Computed values

tetragonal Mg₃IrAu₂ in P4/mmm | LAK | electronic DOS in a window of about ±0.2 eV centered on the Fermi energy 0.257 states/eV per atom
Y3C2 in R-3m, +1.6% biaxial strain in the (11-20) plane, other dimensions held | r²SCAN | electronic DOS in a window of about ±0.2 eV centered on the Fermi energy 0.250 states/eV per atom